Computed values

We ran ωB97M-V/SMD//B3LYP-D4 with no outer waters on the monocation [Ce(HPO4)(H2O)8]⁺ in water solution (tricapped trigonal prismatic, doublet, ligand bound by 1 phosphoryl O, protonated at phosphoryl O; ligand, in any protonation state: phosphate) and found that its HOMO energy is -8.928 eV, its LUMO energy (may be a diffuse state) is 0.302 eV, its continuum solvation energy is -563.8 kJ/mol and its dipole moment (about the center of mass) is 28.54 D.